Relaxed structures from a DFT study of the reaction MoI4* → MoI3* + I* on Si-terminated Mo3Si(110) precovered with 14.8 H per nm²

They can include metastable forms and reference structures, such as a clean host or a free molecule. Learned potentials proposed many of the starting structures, and made any amorphous part.

A slab (H20Mo48Si24), relaxed in rev-vdW-DF2 with the first 32 atoms held:
92
Lattice="11.9807 0 0 -3.9936 11.2955 0 0 0 22.5" pbc="T T F"
Si 5.99 0 6
Si 9.984 1.412 6
Si 1.997 2.824 6
Si 5.99 4.236 6
Si -1.997 5.648 6
Si 1.997 7.06 6
Si 5.99 8.472 6
Si -1.997 9.884 6
Mo 0.499 0.706 6.865
Mo 3.494 0.706 6.865
Mo -0.499 3.53 6.865
Mo 8.486 3.53 6.865
Mo 4.493 6.354 6.865
Mo 7.488 6.354 6.865
Mo 0.499 9.178 6.865
Mo 3.494 9.178 6.865
Mo 7.987 0.706 7.729
Mo 5.99 2.118 7.729
Mo 3.994 3.53 7.729
Mo 1.997 4.942 7.729
Mo 0 6.354 7.729
Mo -1.997 7.766 7.729
Mo 7.987 9.178 7.729
Mo 5.99 10.589 7.729
Mo 1.498 2.118 8.594
Mo 10.483 2.118 8.594
Mo 6.489 4.942 8.594
Mo 9.485 4.942 8.594
Mo 2.496 7.766 8.594
Mo 5.491 7.766 8.594
Mo -1.498 10.589 8.594
Mo 1.498 10.589 8.594
Si 0.013 0.011 9.434
Si 3.99 1.409 9.405
Si 7.981 2.824 9.426
Si 0.002 4.243 9.421
Si 7.99 7.059 9.411
Si -0.003 8.46 9.45
Si 3.985 9.878 9.41
Si 3.981 5.634 9.457
Mo 9.409 0.65 10.303
Mo 6.533 0.782 10.349
Mo 5.454 3.465 10.329
Mo 2.512 3.575 10.321
Mo -1.425 6.386 10.331
Mo -2.518 9.081 10.306
Mo 6.539 9.274 10.298
Mo 1.473 6.338 10.366
Mo -0.012 2.102 11.14
Mo 9.964 3.52 11.146
Mo 7.994 4.96 11.105
Mo 6.018 6.356 11.112
Mo 4.031 7.77 11.146
Mo 2.015 9.181 11.114
Mo 0.014 10.578 11.104
Mo 1.987 0.692 11.155
Mo 8.385 7.644 11.995
Mo 4.455 10.494 12.035
Mo 4.363 1.937 12.077
Mo 0.4 4.812 12.105
Mo 7.504 10.661 12.142
Mo 3.597 4.981 12.22
Mo 7.538 2.204 12.304
Mo -0.47 7.874 12.349
H 0.642 0.945 12.51
H 8.67 3.79 12.519
H 3.255 8.973 12.509
H 0.702 9.383 12.502
H 3.301 0.376 12.554
H -0.645 3.268 12.554
Si 5.967 4.188 12.638
H 4.458 6.599 12.586
Si 9.871 1.26 12.741
Si 6.088 8.558 12.681
Si -2.209 9.75 12.703
Si -1.926 5.718 12.848
Si 6.016 0.177 12.857
Si 2.097 2.951 12.892
Si 1.911 6.884 12.91
H 6.863 3.284 13.717
H 4.701 4.661 13.669
H 0.527 7.75 13.748
H -0.996 9.066 13.657
H 7.296 1.452 13.842
H 4.446 2.001 13.803
H 0.5 4.942 13.83
H -1.101 7.147 13.779
H 3.12 5.12 13.866
H 9.62 5.344 14.237
H 2.491 7.399 14.191
H 1.92 10.812 14.2
H 1.724 2.474 14.262
